DFT results

At the r2SCAN+D3(BJ) level, Sc3In2P4N [Cm] (remark: doubtful: the cell and its end members may not have kept one structure) shows a mixing enthalpy with respect to C2/m In2Sc3N5 and C2/m In2Sc3P5 of 95.71 meV/atom.